First-principles data

1. non-crystalline InGaZnO4 formed by cooling at 3 kelvin per picosecond, Zn atom (bonded to 4 O; 3.70 Å from the defect) at an O vacancy (charge +2; the missing O was bonded to 1 In, 1 Ga and 2 Zn; nearest metals Zn at 2.2 Å, In at 2.5 Å, Ga at 2.7 Å, Zn at 3.0 Å and In at 3.5 Å): HSE06 on r2SCAN geometries (remark: such values missed their lab check; a learned potential made the glass; includes a lasting rearrangement of the glass) ⁶⁷Zn quadrupole coupling constant (C_Q) 27.8 MHz
2. amorphous oxide of In and Zn in the atomic ratio 1:1, Zn atom (bonded to 4 O; 3.33 Å from the defect) at interstitial H (charge -1; as H on metal; nearest metals Zn at 1.7 Å, Zn at 1.8 Å, In at 2.2 Å, Zn at 3.3 Å and Zn at 3.3 Å): LAK on r2SCAN geometries (remark: such values missed their lab check; a learned potential made the glass; usually not the lowest form at this charge; includes a lasting rearrangement of the glass) ⁶⁷Zn quadrupole coupling constant (C_Q) -24.3 MHz
3. In-Ga-Zn oxide (amorphous, 4:2:3 metal atomic ratio), Zn atom (neighbours O at 1.99, 2.00, 2.04 and 2.06 Å; nearest metal Zn at 3.05 Å; 3.54 Å from the defect) at interstitial H (charge +1; as a hydroxyl; nearest metals Zn at 2.5 Å, In at 2.6 Å, Ga at 2.6 Å, In at 3.3 Å and Ga at 3.4 Å): LAK on r2SCAN geometries (remark: such values missed their lab check; a learned potential made the glass; includes a lasting rearrangement of the glass) ⁶⁷Zn quadrupole coupling constant (C_Q) 36.6 MHz, EFG tensor asymmetry 0.22
4. In-Ga-Zn oxide (amorphous, 1:1:4 metal atomic ratio), Zn atom (bonded to 4 O; 3.47 Å from the defect) at interstitial H (charge +1; as a hydroxyl; nearest metals Zn at 2.3 Å, Zn at 2.4 Å, Zn at 2.4 Å, Zn at 2.6 Å and Zn at 2.7 Å): DFT (r2SCAN) (remark: such values missed their lab check; a learned potential made the glass; includes a lasting rearrangement of the glass) ⁶⁷Zn quadrupole coupling constant (C_Q) -10.1 MHz, EFG tensor asymmetry 0.70
5. amorphous In-Zn oxide (In:Zn = 1:3), Zn atom (bonded to 4 O; 3.46 Å from the defect) at an O vacancy holding two H (charge +2; as one H on metal and a hydroxyl; the missing O was bonded to 2 In and 2 Zn; nearest metals Zn at 1.8 Å, Zn at 2.3 Å, In at 2.5 Å, In at 2.6 Å and Zn at 2.8 Å): HSE06 on r2SCAN geometries (remark: such values missed their lab check; a learned potential made the glass) ⁶⁷Zn quadrupole coupling constant (C_Q) 18.9 MHz
6. amorphous In-Ga-Zn oxide (In:Ga:Zn = 1:3:6), Zn atom (bonded to 4 O; to 5 O without the defect; 2.55 Å from the defect) at an O vacancy (charge +2; the missing O was bonded to 2 Ga and 2 Zn; nearest metals Zn at 2.4 Å, Ga at 2.4 Å, Zn at 2.5 Å, Ga at 3.0 Å and Zn at 3.1 Å): LAK on r2SCAN geometries (remark: such values missed their lab check; a learned potential made the glass) ⁶⁷Zn quadrupole coupling constant (C_Q) 43.6 MHz
7. amorphous oxide of Ga and Zn in the atomic ratio 1:5, Zn atom (neighbours O at 1.91, 1.91 and 1.95 Å; nearest metal Zn at 2.82 Å; 2.28 Å from the defect) at an O vacancy (charge +2; the missing O was bonded to 1 Ga and 2 Zn; nearest metals Zn at 2.3 Å, Zn at 2.6 Å, Zn at 2.7 Å, Zn at 2.7 Å and Ga at 3.1 Å): DFT (r2SCAN) (remark: such values missed their lab check; a learned potential made the glass; includes a lasting rearrangement of the glass) ⁶⁷Zn quadrupole coupling constant (C_Q) 49.9 MHz, EFG tensor asymmetry 0.14
8. In-Ga-Zn oxide (amorphous, 1:1:2 metal atomic ratio), Zn atom (bonded to 6 O at 2.04 to 2.25 Å), non-defective cell, melt-quench realization 3: DFT (r2SCAN) (remark: such values missed their lab check; a learned potential made the glass) ⁶⁷Zn quadrupole coupling constant (C_Q) 8.6 MHz, EFG tensor asymmetry 0.65